{"compound": "zirconia covered by AgTi", "method": "r²SCAN", "remark": "a learned potential made the glass; this method failed a lab check: effective work function on HfO₂", "effective workfunction Φ_eff [eV]": 3.83}
{"compound": "hafnium oxide covered by Ta3Sb", "method": "r²SCAN", "remark": "a learned potential made the glass; this method failed a lab check: effective work function on HfO₂", "effective workfunction Φ_eff [eV]": 4.06}
{"compound": "alumina covered by Re3Zr", "method": "r²SCAN", "remark": "a learned potential made the glass; this method failed a lab check: effective work function on HfO₂", "effective workfunction Φ_eff [eV]": 3.89}
{"compound": "hafnium silicate covered by Pt3Cd", "method": "r²SCAN", "remark": "a learned potential made the glass; this method failed a lab check: effective work function on HfO₂", "effective workfunction Φ_eff [eV]": 4.74}